Computed values

We ran r2SCAN meta-GGA on the point defect Pd$_{Ti}$ (6-fold site) in HfZrTi$_2$O$_8$ [Cm] (25% Pd doping) and found that its lattice constant a is 12.72 Å, its lattice constant b is 3.900 Å, its lattice constant c is 6.769 Å, its mean distance from the doped site to its 6 nearest neighbours is 2.008 Å and its change in volume per atom is 0.852 %.
When La$_2$Pt$_3$AuSn$_2$Si$_2$ [C2] is calculated with DFT (PBE), the calculated band gap is 0.00 eV.
When MgSiO$_3$ [C2/m] is calculated with rigid-ion Morse (force field), the shear modulus (Hill average) is 81.21 GPa, the Young's modulus (Hill average) is 205.2 GPa, the Poisson's ratio (Hill average) is 0.264, the longitudinal speed of sound in a polycrystal is 8.778 km/s, the transverse speed of sound in a polycrystal is 4.973 km/s and the elastic Debye temperature is 760.3 K. Measurements on MgSiO3 (enstatite, Pbca) find a Debye temperature of 731 K (from elastic constants, from room-temperature mean sound velocity). Measurements on MgSiO3 (orthorhombic) find a Poisson's ratio of 0.216 (single crystal, 298 K, Hill average from single-crystal elastic constants, Brillouin scattering) and a longitudinal speed of sound of 8.078 km/s (single crystal, 298 K, Hill average from single-crystal elastic constants, Brillouin scattering). Measurements on MgSiO3 (perovskite (GdFeO3 type), Pnma) find a shear modulus of 184.2 GPa (Hill average). Measurements on MgSiO3 (perovskite, Pnma) find a transverse speed of sound of 6.69 km/s (298 K, isotropic average). Measurements on MgSiO3 (phase not stated) find a Young's modulus of 90 GPa (ceramic).
We ran DFT (PBE) on a (11-20) slab of CuPt-ordered GaP$_{0.5}$As$_{0.5}$ (d$_{slab}$ = 5.9 Å) and found that its ionization energy is 5.24 eV.
When a two-dimensional (2D) nanosheet of HfTiS$_2$Se$_2$ [P2/m] (2-layer slab) is calculated with PBE+D3(BJ), the mean distance to the nearest neighbour is 2.494 Å, the height between the outermost atoms is 9.054 Å and the mean spacing of the layers is 5.868 Å.
We ran PET-MAD-S 1.6 (machine-learned potential) on the (11-20) surface of AgGaNBr [R3m] (5.0 Å film) and found that its surface energy is 0.60 J/m2.
When Hf$_5$Zr [P-6m2] is calculated with vdW-DF-cx, the density of states within about 0.2 eV of the Fermi level is 0.807 states/eV per atom.
We ran r2SCAN+rVV10 on a neutral Cu interstitial in MoTaS4 [P-6m2] (24-atom cell, from the pure elements) (remark: doubtful: it includes the strain energy of another functional's geometry) and found that its defect formation energy is -0.30 eV.
We ran DFT (PBE) on the point defect Al$_{Co}$ (4-fold site) in cubic Co$_3$O$_4$ (1/12 substitution) (remark: doubtful: the moment doesn't fit the electron count, so bands are partly filled on this k-mesh) and found that its calculated gap between filled and empty levels is 0.000 eV.
We ran DFT (PBEsol) on Zr$_3$Ag$_3$In$_2$ [Pmm2] and found that its lattice constant a is 4.999 Å, its lattice constant b is 6.302 Å and its lattice constant c is 5.059 Å.
We ran r2SCAN meta-GGA on the (11-20) surface of MoSiC2 [P3m1] (9.3 Å film) and found that its calculated band gap is 0.00 eV.
When a (100) slab of ZrSiS [P4/nmm] (d$_{slab}$ = 10.5 Å) is calculated with DFT (PBE) (remark: doubtful: it includes the strain energy of another functional's geometry), the surface energy is 1.58 J/m2.
When the point defect S$_{C}$ (site 2 of 2) in epsilon-Fe2N-type W$_2$C (1/9 substitution) is calculated with DFT (PBE) (remark: doubtful: it includes the strain energy of another functional's geometry), the substitution energy is 2.72 eV.
We ran DFT (PBEsol) on a (100) slab of ferroelectric orthorhombic ZrO$_2$ (d$_{slab}$ = 5.3 Å) and found that its ionization energy is 7.36 eV.
When a (101) slab of CuO [P4$_2$/mmc] (d$_{slab}$ = 7.6 Å) is calculated with BLYP, the work function is 5.20 eV. In the lab, CuO (tenorite, C2/c) shows a work function of 5.3 eV.
When a (110) slab of BaMg$_2$Tl [Fm-3m] (d$_{slab}$ = 10.8 Å) is calculated with PBE+D3(BJ) (remark: doubtful: it includes the strain energy of another functional's geometry), the surface energy is 0.44 J/m2.
We ran DFT (PBE) on the (010) surface of Sc3In2N5 [Immm] (9.1 Å film) and found that its electron affinity is 2.66 eV.
We ran r2SCAN meta-GGA on a (0001) slab of Sc$_2$O$_3$ [P-3m1] (d$_{slab}$ = 11.1 Å) and found that its surface energy is 0.64 J/m2.
We ran DFT (PBE) on Ba2SnTiO6 [P4/mmm] and found that its volume is 14.0 Å³/atom.
When a (111) slab of fcc Ag (d$_{slab}$ = 9.6 Å) is calculated with DFT (PBE), the mean distance to the nearest neighbour is 2.913 Å, the distance between the film's outermost nuclei is 7.119 Å and the shortest distance between two atoms is 2.905 Å.
We ran DFT (PBE) on HfZrGeSiO$_8$ [I-4] and found that its mean electron mass is 1.56 m_e.
When a neutral La-on-Pd antisite in La2PdCuSb4 [P-4m2] (32-atom cell) is calculated with DFT (PBEsol), the density of states within about 0.4 eV of the Fermi level is 0.410 states/eV per atom.
We ran vdW-DF-C09 on a (11-20) slab of Cd$_5$S$_2$SeTe$_2$ [R3m] (d$_{slab}$ = 4.3 Å) and found that its calculated band gap is 2.26 eV.
When the (11-20) surface of Sn3Si [R3m] (4.5 Å film, hydrogen-capped) is calculated with DFT (PBE), the distance between the film's outermost nuclei other than H is 2.293 Å and the shortest distance between two atoms other than H is 2.603 Å.